When the initial uptake of WCl5 after the inhibitor aniline (100 Pa; a full layer wherever it stays) on bare W(110) versus amorphous Si3N4 with 4.3 NH2 and 4.3 NH per nm² (precursor at 10 Pa) is calculated with transition-state theory on rev-vdW-DF2//r²SCAN+rVV10 (no better than guessing on published processes) (remark: this method missed its lab check on sticking probabilities; first steps on ideal surfaces, not a film's selectivity; one patch of a glass that a learned potential made; the slab has a lower form; this approach missed its lab check on selectivity; uptake on W(110) may be too high), the log10 of the uptake rate on W(110) over that on Si3N4 (250 °C) is 0.0, the log10 of the uptake rate on W(110) over that on Si3N4 (400 °C) is 0.0 and the log10 of the uptake rate on W(110) over that on Si3N4 (550 °C) is 0.0.